Relaxed structures from a DFT study of AlHF adsorbed on Al/Ru-terminated RuAl(110)

They can include metastable forms and reference structures, such as a clean host or a free molecule. Learned potentials proposed many of the starting structures, and made any amorphous part.

A slab (Al33FHRu32), relaxed in rev-vdW-DF2 with the first 32 atoms held:
67
Lattice="10.3674 0 0 -3.4558 9.7744 0 0 0 22.5" pbc="T T F"
Ru 0.864 1.222 6
Al 3.456 1.222 6
Ru 6.048 1.222 6
Al 8.639 1.222 6
Al 0 3.665 6
Ru 2.592 3.665 6
Al 5.184 3.665 6
Ru 7.776 3.665 6
Ru -0.864 6.109 6
Al 1.728 6.109 6
Ru 4.32 6.109 6
Al 6.912 6.109 6
Al -1.728 8.553 6
Ru 0.864 8.553 6
Al 3.456 8.553 6
Ru 6.048 8.553 6
Al 0 0 8.116
Ru 2.592 0 8.116
Al 5.184 0 8.116
Ru 7.776 0 8.116
Ru -0.864 2.444 8.116
Al 1.728 2.444 8.116
Ru 4.32 2.444 8.116
Al 6.912 2.444 8.116
Al -1.728 4.887 8.116
Ru 0.864 4.887 8.116
Al 3.456 4.887 8.116
Ru 6.048 4.887 8.116
Ru -2.592 7.331 8.116
Al 0 7.331 8.116
Ru 2.592 7.331 8.116
Al 5.184 7.331 8.116
Ru 0.861 1.229 10.212
Al 3.453 1.223 10.204
Ru 6.053 1.213 10.222
Al 8.643 1.225 10.212
Al 0.006 3.673 10.217
Ru 2.598 3.665 10.21
Al 5.193 3.66 10.216
Ru 7.785 3.664 10.212
Ru -0.865 6.114 10.21
Al 1.724 6.102 10.177
Ru 4.322 6.101 10.212
Al 6.915 6.105 10.204
Al 3.45 8.543 10.247
Al -1.735 8.558 10.216
Ru 0.857 8.551 10.211
Ru 6.039 8.554 10.223
Ru 2.588 0.032 12.299
Ru 4.305 2.429 12.293
Ru -0.851 2.458 12.296
Al 1.712 2.478 12.343
Al -1.687 4.881 12.344
Ru 0.905 4.942 12.292
Ru 6.082 4.892 12.298
Al 5.165 7.326 12.306
Ru 7.769 7.31 12.293
Al 1.732 9.754 12.305
Ru 7.818 0.058 12.429
Al 6.899 2.451 12.353
Al 3.5 4.867 12.355
Ru 2.549 7.268 12.352
Al -0.031 7.364 12.355
Al -3.442 9.763 12.353
H 8.054 0.396 14.046
Al 3.449 8.548 14.26
F 3.363 8.442 15.914

A slab (Al33FHRu32), relaxed in rev-vdW-DF2 with the first 32 atoms held:
67
Lattice="10.3674 0 0 -3.4558 9.7744 0 0 0 22.5" pbc="T T F"
Ru 0.864 1.222 6
Al 3.456 1.222 6
Ru 6.048 1.222 6
Al 8.639 1.222 6
Al 0 3.665 6
Ru 2.592 3.665 6
Al 5.184 3.665 6
Ru 7.776 3.665 6
Ru -0.864 6.109 6
Al 1.728 6.109 6
Ru 4.32 6.109 6
Al 6.912 6.109 6
Al -1.728 8.553 6
Ru 0.864 8.553 6
Al 3.456 8.553 6
Ru 6.048 8.553 6
Al 0 0 8.116
Ru 2.592 0 8.116
Al 5.184 0 8.116
Ru 7.776 0 8.116
Ru -0.864 2.444 8.116
Al 1.728 2.444 8.116
Ru 4.32 2.444 8.116
Al 6.912 2.444 8.116
Al -1.728 4.887 8.116
Ru 0.864 4.887 8.116
Al 3.456 4.887 8.116
Ru 6.048 4.887 8.116
Ru -2.592 7.331 8.116
Al 0 7.331 8.116
Ru 2.592 7.331 8.116
Al 5.184 7.331 8.116
Al 3.474 1.208 10.205
Ru 6.07 1.206 10.223
Al 8.65 1.209 10.243
Ru 0.881 1.253 10.173
Al 0.006 3.683 10.204
Ru 2.603 3.657 10.205
Al 5.203 3.653 10.205
Ru 7.788 3.658 10.226
Ru -0.877 6.118 10.209
Al 1.713 6.098 10.204
Ru 4.296 6.082 10.173
Al 6.902 6.1 10.24
Ru 0.876 8.543 10.226
Al 3.471 8.547 10.243
Ru 6.056 8.546 10.219
Al -1.722 8.565 10.24
Al 0.096 0.149 12.228
Al 5.075 7.191 12.228
Ru 2.657 0.028 12.32
Ru 4.345 2.426 12.285
Ru -0.847 2.538 12.3
Al 1.751 2.462 12.33
Ru 6.043 4.817 12.32
Ru 0.84 4.904 12.306
Al 3.446 4.859 12.33
Al 8.593 4.975 12.347
Al -0.098 7.345 12.347
Ru 2.508 7.283 12.301
Al 6.955 2.369 12.377
Ru 7.627 7.436 12.404
Al 1.812 9.759 12.377
Ru 4.416 9.706 12.492
Al 5.945 8.626 14.224
H 4.362 9.743 14.174
F 6.134 8.495 15.868
